NaGaF4 in Cmc2_1 by r2SCAN => average volume per atom 12.7 Å³/atom